DFT results

Calculations on a defect pair of a Hf-on-Al substitution and a Hf-on-Al substitution in sapphire (Al2O3) (charge -1, spin 1/2, about Ci symmetry, nucleus: Al with 6 O at 1.83 to 1.99 Å, 3.23 Å from the atom with the most spin, mean of 2 alike) with r2SCAN on HSE06 geometries yield a ²⁷Al quadrupolar coupling constant of -4.00 MHz and a Voronoi spin population of the atom of 0.006 electrons.

Calculations on a defect pair of a B-on-Al substitution and the N vacancy in 2H-AlN (charge +2, spin 1/2, about Cs symmetry, nucleus: Al with 4 N at 1.88 to 1.91 Å, 3.0 Å from the atom with the most spin, mean of 2 alike) with PBEsol on HSE06 geometries (remark: the sign means little, as η is near 1) yield a ²⁷Al quadrupolar coupling constant of -2.22 MHz.